Simulation summary

According to B3LYP, Ag1 In1 Mn1 Te3 (space group No. 8) (magnetic ordering: 120° spiral) has a computed band gap of 1.72 eV.